Simulation summary

Q: What does r²SCAN give for a B_{Si} center in N2OSi2 (space group Cmc2_1)?
A: The number of singly occupied orbitals in the 0 charge state is 1 and the number of singly occupied orbitals in the -1 charge state is 0.0.

Task: estimate the scalar-relativistic r2SCAN result for an isolated neutral Co–Te atom pair (unrestricted formalism, lowest electronic state obtained).
Answer: S² expectation value at an internuclear distance of 1.3 Å 3.75, S² expectation value at an internuclear distance of 1.4 Å 3.76, S² expectation value at an internuclear distance of 1.5 Å 3.77, S² expectation value at an internuclear distance of 1.6 Å 3.77, S² expectation value at an internuclear distance of 1.8 Å 3.77 and S² expectation value at an internuclear distance of 2 Å 3.77

Task: estimate the r2SCAN ΔSCF on r2SCAN+rVV10 geometries result for an O atom (in C6H20HfN3O3Sn; bonded to Hf and Sn; accepting an H bond from O) of the adsorbed product of the step Sn-O-H* + Hf(NMe2)4 → Sn-O-Hf(NMe2)3* + HNMe2 (earlier: SnCl4 binds at O-H and loses Cl as HCl, then H2O replaces the grafted group's Cl with OH, releasing HCl (three times)) on (101) face of alpha-cristobalite SiO2 carrying 4.9 hydroxyls per square nanometre as single silanols (surface coverage 0.61 nm⁻²) (remark: not checked against measurements; the product may have lower forms).
Answer: oxygen 1s core-electron binding energy shift (ΔCEBE) from O bonded to 2 H in gaseous H2O -4.01 eV, initial-state contribution to the O 1s core-level shift relative to O bonded to 2 H in gas-phase H2O -0.17 eV and core-hole screening part of the O 1s CLS relative to O coordinated to 2 H in an isolated H2O molecule -3.84 eV

Q: What does r2SCAN+rVV10 give for WF6 adsorbate on the (010) face of fluorinated β-Ga2O3, 2.9 terminal F/nm² and 8.7 bridging F/nm² (molecular adsorption, coverage 0.73 nm⁻²) (remark: not checked against measurements; the surface is metastable, as it has a lower form)?
A: The E_slab+ads − E_slab − E_ads,free is -1.10 eV.

Task: estimate the HSE06 ΔSCF on r2SCAN geometries result for As on B's site in cubic BAs (space group F-43m) (charge 0, atom: B with 4 As at 2.05 to 2.07 Å, 3.5 Å from the defect) (remark: such values missed their lab check, which had only other elements).
Answer: B 1s core-electron binding energy shift (ΔCEBE) relative to the pristine lattice 0.17 eV

Task: estimate the ωB97M-V//ωB97X-D3(BJ) result for the gas-phase dissociation Si(OMe)3(O2CH)⁻ → Si(OMe)2(O2CH)⁻ (rearranged) + OCH3 (remark: not checked against measurements; the ion is at best metastable).
Answer: dissociation energy (T = 0 K) 2.80 eV

Task: estimate the LDA result for t-phase ZrO2 (space group P42/nmc) with 12.5 cation% Sc and 12.5 cation% Nb (zero external stress, random alloy modelled by one Zr24Sc4Nb4O64 SQS) (remark: the same calculation in r2SCAN+rVV10 missed its lab check).
Answer: energy relative to the polar orthorhombic Pca2_1 phase 11.5 meV per formula unit

Task: estimate the RPBE//PBE0-D3(BJ) result for the gas-phase reaction CH3CHNH → CH3CN + H2 (remark: the same calculation in ωB97M-V missed its lab check on main-group barriers).
Answer: one-step enthalpy of activation, 298 K 350.4 kJ/mol

Q: What does optB86b-vdW on r2SCAN geometries give for a Ru_{C} center in CTa2 (space group P-3m1) (remark: not checked against measurements)?
A: The heat of solution of ruthenium (references: bulk Ru, diamond-phase carbon) is 6.96 eV.

Q: What does LDA give for the Ruddlesden-Popper phase Sr4Zr3O10 (stress-free, space group P21/c, the ideal Ruddlesden-Popper cell's axes a ≤ b, single domain at 0 K and fixed strain) (remark: not checked against measurements; the Ruddlesden-Popper cell can't hold tilts that may lower it)?
A: The ΔD/(ε_0 ΔE) along b between E = ±1 MV/cm is 30.3, the induced polarization ΔP along b at E = 1 MV/cm is 2.60 μC/cm2 and the energy storage density at 1 MV/cm along b is 1.31 J/cm³.

Task: estimate the LDA result for wurtzite AlN co-doped with Mg (8.33% of cation sites) and Si (8.33% of cation sites) ((0001) film, -1% epitaxial strain, one Al40Mg4Si4N48 SQS supercell, single-domain state) (remark: the same calculation in r2SCAN+rVV10 missed its lab check).
Answer: effective d33 of a film clamped by its substrate, along the film normal 3.81 pm/V

Q: What does PBEsol on rescaled r2SCAN geometries give for one hydrogen atom introduced into the amorphous Ti42Si8N50 structure (energetically preferred site at half saturation, equilibrated with an ideal H2 gas reservoir, averaged over cells) (remark: not checked against measurements; the glass itself settled at a site, which makes this unsure; a learned potential made the glass)?
A: The gas pressure at 25 °C as log₁₀(p/bar) is -14.6, the gas pressure at 100 °C as log₁₀(p/bar) is -10.3 and the gas pressure at 400 °C as log₁₀(p/bar) is -2.7.

Task: estimate the transition-state theory on r2SCAN+rVV10 result for the reaction [C5H7O2]* + Ru(tmm)(CO)3 → [C5H7O2]Ru(tmm)(CO)2* + CO (Ru(tmm)(CO)3 = tricarbonyl(trimethylenemethane)ruthenium) at a full inhibitor layer of acetylacetone (enol) (bound by Hacac → C5H7O2* + ½ H2; 3.3 per nm²), less one molecule per cell, on pristine Mo(110) (lateral cell area 1.54 nm², under 10 Pa of gas) (remark: not checked against measurements; from a constrained structure, not a true saddle; the constraint may raise the top; with estimated vibrations).
Answer: log₁₀ of the net reaction rate per surface site (s⁻¹) at 150 °C, side reactions ignored -7.1, log₁₀ of the net reaction rate per surface site (s⁻¹) at 250 °C, side reactions ignored -6.3 and log₁₀ of the net reaction rate per surface site (s⁻¹) at 350 °C, side reactions ignored -5.7

Task: estimate the HSE06 result for substitutional Hf–Se vacancy complex, with Hf at the W site, in freestanding monolayer 2H-WSe2 (remark: such sites, shapes and spins missed their lab check).
Answer: distance from Hf to the nearest Se atom, charge state q = +1 2.63 Å, Hf Bader charge, charge state +1 1.82 e, distance from Hf to the nearest Se atom, charge state q = 0 2.61 Å, Hf Bader charge, charge state 0 1.80 e, spin magnetic moment per supercell, charge state -1 1 μB and distance from Hf to the nearest Se atom, charge state q = -1 2.60 Å

Task: estimate the r2SCAN+rVV10 result for a single silicon adatom on a bare AlN(10-10) surface (remark: not checked against measurements).
Answer: adatom binding energy relative to the free atom (negative = bound) -3.388 eV

Q: What does transition-state theory with Eckart tunneling on PBE0-D3(BJ)//ωB97X-D3(BJ) (ωB97X-V for some structures) give for the vapor-phase ligand metathesis of RuOF4 with Al(CH3)3 giving RuO(CH3)F3 and Al(CH3)2F (remark: not checked against measurements; overstated, as the saddle lies below the reactants)?
A: The log10 k_HPL at 100 °C (k in cm³/molecule/s) is -11.1, the log10 k_HPL at 200 °C (k in cm³/molecule/s) is -11.8, the log10 k_HPL at 300 °C (k in cm³/molecule/s) is -12.2 and the log10 k_HPL at 400 °C (k in cm³/molecule/s) is -12.5.

Task: estimate the LDA result for rutile-type TiO2 ((111) thin film, in-plane strain 25% of that for lattice matching to MoO2, film space group C2/c) (remark: not checked against measurements).
Answer: strain energy relative to the unstrained cell 8.2 meV per formula unit, avg. in-plane stress (tensile +, compressive −) 3.2 GPa, in-plane strain imposed via the basal lattice parameter (positive = tensile) 1.44 % and in-plane strain imposed via lattice parameter c (positive = tensile) -1.38 %

Q: What does HSE06 on r2SCAN geometries give for an O atom (neighbours Ga at 1.86 Å (which has 4 O), Zn at 1.98 Å (2 O), Zn at 2.01 Å (5 O), In at 2.30 Å (5 O); 3.09 Å from the defect) at an O vacancy (charge +1; the missing O was bonded to 2 In, 1 Ga and 1 Zn; nearest metals Zn at 1.7 Å, Ga at 1.9 Å, In at 2.3 Å, In at 2.7 Å and Zn at 3.8 Å) in a-InGaZnO4 at a low density of 5.53 g/cm³ (remark: not checked against measurements; a learned potential made the glass; this form is never the stable one in HSE06)?
A: The isotropic component of the ¹⁷O hyperfine tensor is -38.5 MHz, the ¹⁷O hyperfine principal value (smallest in magnitude) is -27.3 MHz, the intermediate-magnitude principal value of the ¹⁷O hyperfine tensor is -27.5 MHz and the principal ¹⁷O HFCC (largest in magnitude) is -60.8 MHz.

Task: estimate the DD-r2SCAN result for the O_{C}–C_{Si} center in 3C-CSi (most stable geometry for each charge state) (remark: not checked against measurements).
Answer: relaxation volume in charge state +1 with the Fermi level at the valence band maximum -8.2 Å^3, relaxation volume in charge state +1 with the Fermi level at the conduction band minimum -8.5 Å^3, gradient of formation energy against tensile biaxial strain, (001) plane, charge +1, p-type limit (E_F at VBM) 161 meV/%, strain sensitivity of the defect formation energy under [110] uniaxial tensile stress, signed minimum over orientations (q = +1, Fermi level at VBM) -4 meV/% and max ∂E_form/∂ε for [110] uniaxial stress, tension positive, maximum taken over orientations, charge state q = +1, ε_F = VBM 175 meV/%

Q: What does r2SCAN+rVV10 give for Bi-doped monoclinic HfO2 (P21/c) with Bi on 6.25% of cation sites and charge-compensating vacancies on 1.56% of O sites (zero external stress, random alloy modelled by one Hf30Bi2O63 SQS)?
A: The average Bader charge of Bi is 1.99 e, the average Bader charge of Hf is 2.72 e and the average Bader charge of O is -1.36 e.

Task: estimate the r²SCAN result for the H_{i}–Al_{Ga} center in GaN (charge +1, Cs symmetry, local vibrational mode: the highest of 6, mainly a stretch of N-H).
Answer: deuterium isotopic shift Δν in the harmonic approximation (D substituted for the defect H) -967.2 cm⁻¹, harmonic isotopic frequency ratio ω_H/ω_D (D substituted for the H atom of the defect) 1.375 and ν_harm(¹⁵N) − ν_harm(¹⁴N) for substitution of one N at a distance of 1.01 Å from the defect H -6.7 cm⁻¹

Q: What does RPBE//rev-vdW-DF2 give for the loss of the CH3CH(CH3)O ligand from Al(CH3CH(CH3)O)(CH3)* to form Al(CH3)* and CH3CH(CH3)O* on the Al-terminated (110) surface of Al3Ti (remark: this method puts whole depositions too far uphill)?
A: The ΔE of reaction with adsorbates at infinite separation is 0.32 eV.

Q: What does LAK give for vacant O site in a stack of non-crystalline HfO2 between Ru(0001) contacts (interface 2, a-HfO2 side, 3.3 Å from the electrode's surface plane, site bonded to 3 Hf, 10.5×10¹³ /cm²) (remark: one site in one model; far spins add noise; not checked against measurements)?
A: The formation energy with the electron reservoir at the electrode Fermi level and O2 molecules as the atomic reservoir is 4.51 eV, the ΔE_scav for O from this site to an interstitial position in the bulk-like part of the electrode (< 0 favourable) is 5.61 eV and the O transfer energy from this site to the nearer interface (negative = favourable) is 1.35 eV.

Task: estimate the PBE0-D3(BJ)//ωB97X-D3(BJ) result for the gas-phase dissociative ionization e⁻ + WCl5(SMe2) → WCl5 + Me2S⁺ + 2 e⁻ (remark: not checked against measurements).
Answer: thermochemical threshold at 0 K 9.47 eV

Q: What does a mean-field microkinetic model on optB88-vdW//rev-vdW-DF2 (worse than guessing on published processes) give for Rh thermal ALD on Rh(111) with RhCl3 as the precursor and H2O as the co-reactant (doses: 10 Pa for 2 s then 100 Pa for 10 s, with 5 s purges) (remark: this model missed its lab check; no growth of Rh; that may be false, as this functional puts deposition too far uphill)?
A: The net growth per cycle (GPC) of Rh at 100 °C is 0.00 atoms/nm² and the net growth per cycle (GPC) of Rh at 200 °C is 0.020 atoms/nm².

Task: estimate the r2SCAN + a Boltzmann size-effect model result for Heusler AlNi2Sc (monocrystalline with (110) top facet, current flow in the plane of that facet and normal to [1-10], zero surface specularity) (remark: not checked against measurements; its bulk resistivity comes from a calculation that missed its lab check).
Answer: thin-film resistivity at 295 K and 5 nm thickness 17.3 μΩ·cm, thin-film resistivity at 295 K and 10 nm thickness 15.5 μΩ·cm and thin-film resistivity at 295 K and 20 nm thickness 14.5 μΩ·cm

Task: estimate the rev-vdW-DF2//r2SCAN+rVV10 result for the reaction HfCp(NMe2)3 → C11H22HfN3* + H* (by C-H scission; HfCp(NMe2)3 = (cyclopentadienyl)tris(dimethylamido)hafnium) at a full inhibitor layer of benzaldehyde (bound by benzaldehyde → C7H5O* + ½ H2; 2.0 per nm²) on pristine W(110) (1.48 nm² supercell) (remark: not checked against measurements; a product has no bond to the surface, and might desorb).
Answer: reaction energy before product desorption, relative to the separated reactants -0.47 eV

Q: What does optB88-vdW//r2SCAN+rVV10 give for a full inhibitor layer of butanethiol (bound by BuSH + OH* → C4H9S* + H2O) on a-Ta2O5 (4.7 OH/nm²) (1.27 nm² supercell, coverage of 3.1 molecules/nm²) (remark: r2SCAN+rVV10 missed its lab check on layers' densities and losses; one patch of a glass that a learned potential made; the full layer is unfavourable at 200 °C and 100 Pa; the slab has a lower form)?
A: The reaction energy per molecule, averaged over the layer is -0.18 eV and the reaction energy of putting back the most weakly held molecule is -0.31 eV.

Q: What does r²SCAN give for an extra Na atom in amorphous La2Si2O7 (charge +1, mean over cells) (remark: not checked against measurements; a learned potential made the glass)?
A: The energy barrier to migrate 10 Å from the most stable site is 1.89 eV.

Task: estimate the PBEsol result for perovskite-phase SrTiO3 with 1 aluminum and 1 tantalum co-substituted for titanium in every 4 formula units (lowest-energy config. found, stress = 0, SG P4/m) (remark: not checked against measurements).
Answer: computed E_gap 1.82 eV

Q: What does ωB97M-V//ωB97X-D3(BJ) give for the reaction Al(CF3)Cl(g) + e⁻ → Al(CF3)⁺(g) + Cl⁻(g) + e⁻ (remark: not checked against measurements)?
A: The thermochemical threshold at 0 K is 8.31 eV.

Task: estimate the B2GP-PLYP-D3(BJ)//ωB97X-D3(BJ) result for the reaction CrF3(g) → CrF2(g) + F(g) (remark: not checked against measurements).
Answer: bond dissociation energy (BDE) at 0 K 4.54 eV